Calculated properties

Formula, Symmetry, Method, Remark, Result
K2ReO3, "P63/mcm, #193", r2SCAN shifted to the HSE06 gap, -, onset of direct absorption at 1 per μm 3.39 eV; computed onset above band gap 0.07 eV; onset of direct absorption at 10 per μm 3.40 eV; direct absorption at 589 nm 0.00 per μm; efficiency of an ideal solar cell 0.5 μm thick by direct absorption 1.7 %
NiIr7, "Fm-3m, #225", r2SCAN, "metallic, and in good metals electrons carry most of the heat", electronic thermal conductivity by Wiedemann Franz at 300 K (PBEsol) 83 W/(m K); bulk over shear modulus 1.69; longitudinal sound speed 5.47 km/s; transverse sound speed 3.15 km/s; mean sound speed 3.49 km/s; Debye temperature 432 K; minimum lattice thermal conductivity 1.1 W/(m K)
CoNi14Ru, "Amm2, #38", r2SCAN, -, computed band gap 0.00 eV
CsHgRuCl6, P312, HSE06, -, sizes of the largest moments within atomic spheres (Ru) 0.76 μB
CaY3Au2, "Pmc21, #26", r2SCAN, -, unscreened plasma energy of free electrons 2.16 eV; least unscreened plasma energy over polarisations 1.42 eV; lowest plasmon 11.95 eV; plasmonic quality −ε1/ε2 at 633 nm 0.14; sunlight absorbed by an opaque piece 48 %; daylight through a 10 nm film 34 %
Fe2O(BO3) warwickite, "P21/c, #14", r2SCAN+U, -, elastic constant (C44) 75.3 GPa; elastic constant (C55) 38.1 GPa; elastic constant (C66) 40.9 GPa; elastic constant (C15) 2.9 GPa; elastic constant (C25) 4.9 GPa; elastic constant (C35) -6.4 GPa
Fe4Ni7Pd, "P-1, #2", r2SCAN, -, mean Bader basin volume (Fe) 10.7 Å³; mean Bader basin volume (Ni) 11.4 Å³; mean Bader basin volume (Pd) 14.8 Å³
Sc3MgIr2, "P4/mmm, #123", r2SCAN, -, permittivity at 633 nm (ε1) -3.1; permittivity at 633 nm (ε2) 14
ZrNi, "Pmma, #51", r2SCAN, -, plasma frequency 4.16 eV; rms Fermi velocity 4.59 ×10⁵ m/s; resistivity times mean free path 13.7 ×10⁻¹⁶ Ω m²; lowest plasma frequency 3.38 eV; highest plasma frequency 4.97 eV; resistivity times mean free path along best axis 9.73 ×10⁻¹⁶ Ω m²
Ca5Mg2Zn, Pbam, r2SCAN, -, permittivity at 633 nm (ε1) -9.8; permittivity at 633 nm (ε2) 6.2
YHfNi2Al4, "Amm2, #38", r2SCAN, -, "electrons per atom (filled shells, Al 3p) 2.3; band centre from the Fermi level (filled shells, Al 3p) -3.17 eV"
SnIrTe, "P21/c, #14", r2SCAN, -, energy above hull 2 meV/atom; cohesive energy 4.62 eV/atom; density 10.65 g/cm³; formation energy with spin-orbit coupling -0.380 eV/atom